Simulation summary

amorphous SiO₂ (4.1 F nm⁻²), etch step (*O)3SiF + Cl(g) → (*O)2SiClF + *O• (Cl• breaking the Si-O back bond, from the Si side), initial first coordination shell of one Si: F at 1.56 Å and O at 1.61, 1.62, 1.63 Å, in-plane cell area 1.45 nm²; transition-state theory on HSE06-D3(BJ)//r2SCAN+rVV10 with a ωB97M-V cluster correction (remark: r2SCAN+rVV10 missed its lab check on barriers; one patch of a glass that a learned potential made; one site of one small amorphous model; semilocal DFT tends to lower or remove radicals' barriers; the surface is metastable, as it has a lower form); lg(k/s⁻¹) at 25 °C, reactant already adsorbed: -10.5; lg(k/s⁻¹) at 250 °C, reactant already adsorbed: -0.8
(0001)-oriented beta-Si₃N₄ with surface concentrations of 6.0 NH₂/nm2 and 6.0 NH/nm2, reaction Si-N-H* + TaCl5 → Si-N-TaCl4* + HCl (next cycle's ligand exchange; following N-H* + SiCl4 → N-SiCl3* + HCl and then N-SiCl3* + NH3 → N-SiCl2(NH2)* + HCl and then N-SiCl2(NH2)* + NH3 → N-SiCl(NH2)2* + HCl and then N-SiCl(NH2)2* + NH3 → N-Si(NH2)3* + HCl; the grafted Si is bonded to one NH of the surface), calculated in a cell of 1.50 square nanometers; transition-state theory on HSE06-D3(BJ)//r2SCAN+rVV10 (remark: r2SCAN+rVV10 missed its lab check on barriers; a higher saddle may lie on the way; the products lie above the transition state); lg(k/s⁻¹) for passage over the barrier from the adsorbed state at 100 °C: -1.6; lg(k/s⁻¹) for passage over the barrier from the adsorbed state at 200 °C: 1.4; lg(k/s⁻¹) for passage over the barrier from the adsorbed state at 300 °C: 3.3; lg(k/s⁻¹) for passage over the barrier from the adsorbed state at 400 °C: 4.6
Ge(100)-(2×1), with one SH and one H on each dimer, and every SH on the same side of the row, reaction S-H* + TiCl4 → S-TiCl3* + HCl (first ligand exchange), 1.28 nm² cell; transition-state theory on HSE06-D3(BJ)//r2SCAN+rVV10 (remark: r2SCAN+rVV10 missed its lab check on barriers); common logarithm of the rate constant in s⁻¹ for the adsorbed reactant to cross the barrier at 300 °C: 6.4; common logarithm of the rate constant in s⁻¹ for the adsorbed reactant to cross the barrier at 400 °C: 7.3